Simulation summary

the FeCo₅Pd₂(11-20) surface in P3m1 (d_slab = 6.4 Å) was studied in DFT-PBEsol, where its average nearest-neighbor distance equals 2.409 angstrom, its slab thickness d between the centres of the outermost atoms equals 5.604 angstrom and its minimum interatomic distance equals 2.315 angstrom.

Within DFT-HSE06, the CdIn₄As₄Se(11-20) surface in R3m (d_slab = 6.5 Å) is found to have an average nearest-neighbor distance of 2.611 angstrom, a slab thickness d between the centres of the outermost atoms of 4.828 angstrom and a minimum interatomic distance of 2.560 angstrom.

The (010) surface of TiWNi2Si2 in P21/m (9.0 Å film) was studied in DFT-r2SCAN, where its average nearest-neighbor distance equals 2.345 angstrom, its slab thickness d between the centres of the outermost atoms equals 7.645 angstrom and its minimum interatomic distance equals 2.221 angstrom.

Within DFT-r2SCAN, the (101) surface of VNi in P4/nmm (10.3 Å film) is found to have an average nearest-neighbor distance of 2.413 angstrom, a slab thickness d between the centres of the outermost atoms of 9.553 angstrom and a minimum interatomic distance of 2.380 angstrom.

the Ru₅Ir(10-10) surface in P-62m (d_slab = 12.1 Å) was studied in DFT-r2SCAN, where its average nearest-neighbor distance equals 2.606 angstrom, its slab thickness d between the centres of the outermost atoms equals 10.63 angstrom and its minimum interatomic distance equals 2.582 angstrom.

Within DFT-HSE06, the InAlTe₃(010) surface in Cc (d_slab = 6.4 Å) is found to have an average nearest-neighbor distance of 2.591 angstrom, a slab thickness d between the centres of the outermost atoms of 4.756 angstrom and a minimum interatomic distance of 2.521 angstrom.

the ScHf₂Zn₉(100) surface in C2/m (d_slab = 12.5 Å) was studied in DFT-r2SCAN, where its average nearest-neighbor distance equals 2.591 angstrom, its slab thickness d between the centres of the outermost atoms equals 11.15 angstrom and its minimum interatomic distance equals 2.399 angstrom.

Within DFT-r2SCAN, the Y₂PtTe(11-20) surface in R-3m (d_slab = 4.1 Å) is found to have an average nearest-neighbor distance of 2.717 angstrom, a slab thickness d between the centres of the outermost atoms of 2.754 angstrom and a minimum interatomic distance of 2.600 angstrom.

the HfNiSi₃(100) surface in Cmmm (d_slab = 5.8 Å) was studied in DFT-r2SCAN, where its average nearest-neighbor distance equals 2.328 angstrom, its slab thickness d between the centres of the outermost atoms equals 4.143 angstrom and its minimum interatomic distance equals 2.152 angstrom.

The (110) surface of Ir4Ni5 in I4/mmm (5.5 Å film) was studied in DFT-r2SCAN, where its average nearest-neighbor distance equals 2.526 angstrom, its slab thickness d between the centres of the outermost atoms equals 3.530 angstrom and its minimum interatomic distance equals 2.524 angstrom.

Within DFT-r2SCAN, the Ni₄AgAl₅(110) surface in P4/mmm (d_slab = 8.1 Å) is found to have an average nearest-neighbor distance of 2.460 angstrom, a slab thickness d between the centres of the outermost atoms of 6.273 angstrom and a minimum interatomic distance of 2.367 angstrom.

Within DFT-HSE06, the (100) surface of HfZrN2O in I4mm (8.0 Å film) is found to have an average nearest-neighbor distance of 1.998 angstrom, a slab thickness d between the centres of the outermost atoms of 5.995 angstrom and a minimum interatomic distance of 1.944 angstrom.